First-principles data

| crystal | space group | case | functional | activation barrier for interstitial hydrogen migration in three dimensions [eV] |
|---|---|---|---|---|
| Ba2Ac2FeCrTi2O12 | I-42d | ion: H, by: interstitial, directions: 3 | r2SCAN (on a learned potential's structures, which DFT didn't relax again where its forces were small, with any size correction from that potential's own relaxations) | 0.31 |
| Sr3AcMnFeTi2O12 | I41/amd | ion: H, by: interstitial, directions: 3 | r2SCAN (on a learned potential's structures, which DFT didn't relax again where its forces were small, with any size correction from that potential's own relaxations) | 0.3 |
| Ba4Sc3TcO12 | Im-3m | ion: H, by: interstitial, directions: 3 | r2SCAN (on a learned potential's structures, which DFT didn't relax again where its forces were small, with any size correction from that potential's own relaxations) | 0.18 |
| scheelite-type LuVO4 | I41/a | ion: H, by: interstitial, directions: 3 | r2SCAN+U (on a learned potential's structures, which DFT didn't relax again where its forces were small, with any size correction from that potential's own relaxations) | 0.58 |